First-principles data

magnesium oxide, Pd substituting for Mg (Pd(Mg)), charge +1, spin 1/2, about D4h symmetry, nucleus: Mg with 6 O at 2.07 to 2.15 Å, 3.01 Å from the atom with the most spin, mean of 8 alike by PBEsol on HSE06 geometries (remark: the isotropic part lacks core polarization) => A_iso(²⁵Mg) 0.60 MHz, anisotropic ²⁵Mg hyperfine coupling constant b (A∥ = a + 2b) -0.12 MHz